Computed values

| Compound | Symmetry | System | Functional | Result |
|---|---|---|---|---|
| C14 Ni$_{3}$Ta$_{2}$Si(11$\bar{2}$2) slab | - | - | r²SCAN | non-dissociative H$_{2}$O adsorption energy with the r2SCAN functional -1.10 eV |
| Ni$_{4}$Mn | No. 87 | $\mathrm{Ne_{i}}$ | r²SCAN | ΔV$_{rel}$(Ne_i) 20.3 Å^3; change in the cell's net magnetic moment due to a single neon interstitial 1.01 μB |
| In$_{15}$NiSb$_{8}$P$_{8}$ | No. 5 | - | HSE | theoretical band-gap energy 0.00 eV |
| K3In4Bi4 | Immm | - | r2SCAN+rVV10 | shear modulus μ 6 GPa; E-modulus 18 GPa |
| zircon-type HfSiO$_{4}$(100) slab | - | - | band alignment (HSE06, as a correction to r2SCAN) | HSE06 conduction band offset relative to InP 2.33 eV; HSE06 valence band offset (hole barrier) from InP 3.56 eV; HSE06 limiting barrier height from InP at the most stable surface 2.33 eV |
| Zr$_{8}$O$_{2}$N$_{3}$(221) slab | No. 12 | - | r²SCAN | E$_{surf}$ 1.51 J/m² |
| Ti$_{2}$LiN$_{3}$ | No. 71 | - | r²SCAN | V/N 9.3 Å³/atom |
| ordered Hf$_{0.5}$Zr$_{0.5}$O$_{2}$ | No. 4 | - | r2SCAN+rVV10 | heat of formation -3.82 eV per atom |
| Ta$_{3}$SiTe$_{6}$(010) slab | No. 62 | - | r2SCAN+D4 | WF 4.76 eV |
| PSBr | No. 14 | - | r2SCAN+rVV10 | V/N 26.1 Å³/atom |
| Bi2SnS4 | R-3m | neutral S vacancy, S-rich | HSE06+D3 | formation energy 1.78 eV |
| Hf$_{6}$CN$_{2}$ | No. 136 | - | r²SCAN | density 13.10 g cm⁻³; energy relative to competing phases 30 meV/atom; E$_{coh}$ 7.30 eV per atom; DOS(E$_{F}$) 0.36 per eV per atom |